First-principles data

r2SCAN+rVV10 run on amorphous MoO3 with 4.1 OH/nm² (model of the native oxide on Mo), reaction O-H* + Ru(EtCp)2 → O-Ru(EtCp)* + EtCpH (Ru(EtCp)2 = bis(ethylcyclopentadienyl)ruthenium) at a full inhibitor layer of ethanol (bound by EtOH + OH* → C2H5O* + H2O; 3.4 per nm²), less one molecule per cell,, A = 1.46 nm² per cell (remark: not checked against measurements; one patch of a glass that a learned potential made) finished: reaction energy (from the separated reactants to the adsorbed products) = -0.88 eV
transition-state theory on optB88-vdW//r2SCAN+rVV10 run on bare amorphous HfO2, reaction Ru(dmbd)(CO)3 → RuC9H10O3* (in which its C bonds to the surface's O; Ru(dmbd)(CO)3 = tricarbonyl(2,3-dimethylbutadiene)ruthenium), 1.19 nm² cell, gas at 10 Pa (remark: r2SCAN+rVV10 missed its lab check on sticking probabilities; one patch of a glass that a learned potential made) finished: Arrhenius activation energy of the reaction from the adsorbed state (250 °C) = 0.56 eV, log10 of the rate constant of the reaction from the adsorbed state in s⁻¹ (250 °C) = 6.3, log10 of the reverse rate constant in s⁻¹ (250 °C) = 7.5, log10 of the forward rate per site in s⁻¹, ignoring the reverse reaction (250 °C) = 3.2
rev-vdW-DF2//r2SCAN+rVV10 run on bare Cu(111), reaction [C8H17O3P]H* + Ru(EtCp)2 → [C8H17O3P]Ru(EtCp)* + EtCpH (Ru(EtCp)2 = bis(ethylcyclopentadienyl)ruthenium) at a full inhibitor layer of octylphosphonic acid (bound by OctPO3H2 → PC8H18O3* + ½ H2; 5.4 per nm²), 1.48 nm² cell (remark: not checked against measurements; from a constrained structure, not a true saddle) finished: transition-state energy (relative to the separated reactants) = 11.26 eV, activation barrier (from the adsorbed state) = 11.68 eV
transition-state theory on r2SCAN+rVV10 run on pristine (100) surface of TiN, reaction Ru(tmm)(CO)3 → Ru(tmm)(CO)2* + CO* (Ru(tmm)(CO)3 = tricarbonyl(trimethylenemethane)ruthenium) at a full inhibitor layer of 1-hexyne (bound by BuCCH → C6H9* + ½ H2; 5.6 per nm²), less one molecule per cell,, A = 1.78 nm², P = 10 Pa (remark: not checked against measurements; from a constrained structure, not a true saddle; the top may be a constrained point on the way into the layer; with estimated vibrations) finished: Arrhenius activation energy of the reaction from the adsorbed state (250 °C) = 0.57 eV, log10 of the prefactor of the reaction from the adsorbed state in s⁻¹ (250 °C) = 12.1, log10 of the rate constant of the reaction from the adsorbed state in s⁻¹ (250 °C) = 6.6, log10 of the reverse rate constant in s⁻¹ (250 °C) = 9.5, log10 of the forward rate per site in s⁻¹, ignoring the reverse reaction (250 °C) = -2.6
transition-state theory on ωB97M-V//r2SCAN+rVV10 run on amorphous Ta2O5 with 4.7 OH per nm², carrying the product of O-H* + MoO2(acac)2 → O-MoO2(acac)* + Hacac, reaction MoO2(acac)* + H2 → MoHO2* + Hacac, 1.27 nm² cell, gas at 10 Pa (remark: not checked against measurements; one patch of a glass that a learned potential made; the precursor's own reaction is doubtful; the reference surface relaxed to a lower form; the slab has a lower form) finished: log10 of the net rate per site in s⁻¹, ignoring competing reactions (150 °C) = -14.5, log10 of the net rate per site in s⁻¹, ignoring competing reactions (250 °C) = -11.2, log10 of the net rate per site in s⁻¹, ignoring competing reactions (350 °C) = -8.9, log10 of the net rate per site in s⁻¹, ignoring competing reactions (450 °C) = -7.3
r2SCAN+rVV10 run on α-cristobalite SiO2(101) slab terminated with chlorine at 4.9 atoms/nm², reaction RuCp2 → Ru(C5H5)* + C5H5* (opening one of the surface's Si-O bonds; RuCp2 = bis(cyclopentadienyl)ruthenium), A = 1.63 nm² per cell (remark: other bonds change too) finished: length of the new Ru-O bond in the product = 2.13 Å, length of the new C-Si bond in the product = 1.87 Å
rev-vdW-DF2//r2SCAN+rVV10 run on clean cobalt (0001) surface, H2 adsorbed on a full inhibitor layer of acetylacetone (enol) (bound by Hacac → C5H7O2* + ½ H2; 2.7 per nm²), A = 1.47 nm² per cell (remark: r2SCAN+rVV10 missed its lab check on layers' densities and losses) finished: molecular adsorption energy (negative if bound) = -0.08 eV
transition-state theory on rev-vdW-DF2//r2SCAN+rVV10 run on distorted cubic TaN(100), bare, aniline adsorbed, A = 1.54 nm² per cell (remark: not checked against measurements; a structure isn't fully relaxed; its electronic state is in doubt; the ideal slab's distortion is peculiar to this cell) finished: Arrhenius activation energy of molecular desorption (250 °C) = 2.11 eV, log10 of the rate constant of molecular desorption in s⁻¹ (150 °C) = -6.1, log10 of the rate constant of molecular desorption in s⁻¹ (250 °C) = -1.2, log10 of the rate constant of molecular desorption in s⁻¹ (350 °C) = 2.0, log10 of the rate constant of molecular desorption in s⁻¹ (450 °C) = 4.3
transition-state theory on r2SCAN+rVV10 run on bare β-Mo2N(001), MoO2Cl2 adsorbed, A = 1.44 nm² per cell (remark: not checked against measurements; r2SCAN+rVV10's magnetism here may be an artefact; the slab has a lower form) finished: Arrhenius activation energy of molecular desorption (250 °C) = 5.69 eV, log10 of the prefactor of molecular desorption in s⁻¹ (250 °C) = 19.3, log10 of the rate constant of molecular desorption in s⁻¹ (150 °C) = -48.5, log10 of the rate constant of molecular desorption in s⁻¹ (250 °C) = -35.5, log10 of the rate constant of molecular desorption in s⁻¹ (350 °C) = -26.8, log10 of the rate constant of molecular desorption in s⁻¹ (450 °C) = -20.4
transition-state theory on r2SCAN+rVV10 run on clean tungsten (110) surface, reaction MoOCl4 → MoOCl3* + Cl* at a full inhibitor layer of butanethiol (bound by BuSH → C4H9S* + ½ H2; 6.1 per nm²), A = 1.48 nm², P = 10 Pa (remark: not checked against measurements; each molecule is taken to wait as the bound ion; from a constrained structure, not a true saddle; the adsorbed precursor is ionized, so this holds only at about one per cell; the inhibitors move aside, over an unknown barrier; the top may be a constrained point on the way into the layer; with estimated vibrations) finished: Arrhenius activation energy of the reaction from the adsorbed state (400 °C) = 2.36 eV, log10 of the prefactor of the reaction from the adsorbed state in s⁻¹ (400 °C) = 12.2, log10 of the rate constant of the reaction from the adsorbed state in s⁻¹ (400 °C) = -5.5, log10 of the forward rate per site in s⁻¹, ignoring the reverse reaction (400 °C) = -5.7
transition-state theory on optB88-vdW//r2SCAN+rVV10 run on clean ruthenium (0001) surface, reaction HfCl4 → HfCl3* + Cl* at a full inhibitor layer of acetone (bound by acetone → C3H5O* + ½ H2; 4.4 per nm²), A = 1.57 nm², P = 10 Pa (remark: not checked against measurements; from a constrained structure, not a true saddle; the inhibitors move aside, over an unknown barrier; the product can fall back, so it assumes a further step that takes 1 s; the top may be a constrained point on the way into the layer; with estimated vibrations) finished: log10 of the net rate per site in s⁻¹, ignoring competing reactions (150 °C) = 0.8, log10 of the net rate per site in s⁻¹, ignoring competing reactions (250 °C) = -1.9, log10 of the net rate per site in s⁻¹, ignoring competing reactions (350 °C) = -3.7
r2SCAN+rVV10 run on hydroxylated m-ZrO2(-111) with 4.5 bridging OH/nm², reaction [C5H7O2]* + Zr(NMe2)4 → NMe2* + [C5H7O2]Zr(NMe2)3* (Zr(NMe2)4 = tetrakis(dimethylamido)zirconium) at a full inhibitor layer of acetylacetone (enol) (bound by Hacac + OH* → C5H7O2* + H2O; 3.0 per nm²), A = 1.33 nm² per cell (remark: an unconfirmed saddle) finished: Bader charge of the reacting O atom at the transition state = -1.28 e, Bader charge of the reacting N atom at the transition state = -1.14 e
transition-state theory on rev-vdW-DF2//r2SCAN+rVV10 run on AlN(0001), with NH2 on three in four of the top Al atoms and NH3 on the rest, carrying the product of N-H* + Ru(EtCp)(dmpd) → N-Ru(EtCp)* + Hdmpd, H2 adsorbed, 1.00 nm² cell, gas at 10 Pa (remark: not checked against measurements; the polar slab has an unscreened field; the precursor's own reaction is doubtful) finished: log10 of the equilibrium fractional coverage by the intact molecule, ignoring reactions (250 °C) = -6.4
transition-state theory on r2SCAN+rVV10 run on wurtzite-type CoO(0001) surface with a bridging OH coverage of 5.7 nm⁻² (model of the native oxide of Co), reaction O-H* + Hf(NMe2)4 → O-Hf(NMe2)3* + HNMe2 (Hf(NMe2)4 = tetrakis(dimethylamido)hafnium) at a full inhibitor layer of ethanol (bound by EtOH + OH* → C2H5O* + H2O; 5.7 per nm²), less one molecule per cell,, A = 1.40 nm², P = 10 Pa (remark: not checked against measurements; with estimated vibrations) finished: log10 of the prefactor of the reaction from the adsorbed state in s⁻¹ (250 °C) = 9.9, log10 of the rate constant of the reaction from the adsorbed state in s⁻¹ (250 °C) = -4.4
transition-state theory on rev-vdW-DF2//r2SCAN+rVV10 run on Si(100)-(2×1) with one Si–OH and one Si–H per dimer and all Si–OH sites along the same edge of the row, tetrakis(ethylmethylamido)hafnium adsorbed, A = 1.18 nm² per cell (remark: not checked against measurements; crowded by its periodic images) finished: Arrhenius activation energy of molecular desorption (250 °C) = 1.06 eV, log10 of the rate constant of molecular desorption in s⁻¹ (150 °C) = 9.5, log10 of the rate constant of molecular desorption in s⁻¹ (250 °C) = 11.9
transition-state theory on HSE06-D3(BJ)//r2SCAN+rVV10 run on amorphous Si3N4 with 4.3×10¹⁴ cm⁻² NH2 and 4.3×10¹⁴ cm⁻² NH, reaction Ru(acac)2(CO)2 → Ru(acac)2(CO)* + CO (Ru(acac)2(CO)2 = bis(acetylacetonato)dicarbonylruthenium), A = 2.33 nm², P = 10 Pa (remark: r2SCAN+rVV10 missed its lab check on sticking probabilities; its edge-sharing tetrahedra may be unusually reactive; one patch of a glass that a learned potential made; the saddle may be that of another motion; the slab has a lower form; with estimated vibrations) finished: log10 of the rate constant of the reaction from the adsorbed state in s⁻¹ (250 °C) = -5.7
rev-vdW-DF2//r2SCAN+rVV10 run on bare WC(0001) with an outermost W layer, HfCl4 adsorbed on a full inhibitor layer of (dimethylamino)trimethylsilane (bound by SiMe3(NMe2) → SiC4H12N* + CH3*; 1.1 per nm²), A = 0.88 nm² per cell (remark: not checked against measurements) finished: molecular adsorption energy (negative if bound) = -1.77 eV
transition-state theory on optB88-vdW//r2SCAN+rVV10 run on bare (001) face of TiSi2 in the C54 structure (Strukturbericht notation), reaction Ru(acac)3 → C15H20O6Ru* + H* (by C-H scission; Ru(acac)3 = tris(acetylacetonato)ruthenium), A = 1.57 nm², P = 10 Pa (remark: r2SCAN+rVV10 missed its lab check on sticking probabilities; crowded by its periodic images; other bonds change too; the slab has a lower form) finished: log10 of the reverse rate constant in s⁻¹ (250 °C) = 11.9, log10 of the reaction probability per collision (250 °C) = 0.0
r2SCAN+rVV10 run on H/Si0.5Ge0.5(100)-(2×1) (two H per dimer, one on each atom), reaction Si-H* + Hf(NEtMe)4 → Si-Hf(NEtMe)3* + HNEtMe (Hf(NEtMe)4 = tetrakis(ethylmethylamido)hafnium), A = 1.22 nm² per cell (remark: not checked against measurements; one random arrangement of the alloy) finished: reaction energy (from the separated reactants to the adsorbed products) = -0.56 eV, reaction energy (from the separated reactants to the separated products) = -0.16 eV, reaction energy (from the separated reactants to the separated products, with the surface annealed) = -0.28 eV, desorption energy of the gaseous product = 0.40 eV
r2SCAN+rVV10 run on Ge(100)-(2×1), with one H on each dimer atom, reaction Ru(EtCp)2 → Ru(EtCp)* + EtCp* (with further changes of bonds; Ru(EtCp)2 = bis(ethylcyclopentadienyl)ruthenium), 1.28 nm² cell (remark: this method missed its lab check on barriers; a lower path may exist; other bonds change too) finished: activation barrier (from the adsorbed state) = 3.20 eV, transition-state energy (relative to the separated reactants) = 2.54 eV
transition-state theory on rev-vdW-DF2//r2SCAN+rVV10 run on GaN(0001) with 0.75 ML OH + 0.25 ML H2O on the surface Ga atoms, reaction O-H* + MoO2Cl2 → O-MoO2Cl* + HCl, A = 1.05 nm², P = 10 Pa (remark: this method missed its lab check on sticking probabilities; a lower path may exist; other bonds change too; the polar slab has an unscreened field; the slab has a lower form) finished: log10 of the reverse rate constant in s⁻¹ (250 °C) = 10.6, log10 of the reaction probability per collision (250 °C) = -5.2
transition-state theory on r2SCAN+rVV10 run on H-terminated 4H-SiC(0001) (one H per surface Si atom), reaction Si-H* + Ru(PhEt)(Et-chd) → Si-Ru(PhEt)(Et-chd·H)* (Ru(PhEt)(Et-chd) = (1-ethyl-1,4-cyclohexadiene)(ethylbenzene)ruthenium), A = 0.98 nm², P = 10 Pa (remark: this method missed its lab check on sticking probabilities; a lower path may exist; crowded by its periodic images; its electronic state is in doubt; on the hexagonally stacked one of this polytype's two terraces; the path was followed in a higher electronic state; the saddle may be that of another motion; with estimated vibrations) finished: log10 of the prefactor of the reaction from the adsorbed state in s⁻¹ (250 °C) = 13.8, log10 of the rate constant of the reaction from the adsorbed state in s⁻¹ (250 °C) = -15.4
transition-state theory on HSE06-D3(BJ)//r2SCAN+rVV10 run on amorphous Si2N2O with 1.7 NH2, 3.4 OH and 3.4 NH per nm², (1-ethyl-1,4-cyclohexadiene)(ethylbenzene)ruthenium adsorbed, 1.18 nm² cell, gas at 10 Pa (remark: not checked against measurements; one patch of a glass that a learned potential made; the slab has a lower form) finished: log10 of the equilibrium fractional coverage by the intact molecule, ignoring reactions (250 °C) = -4.8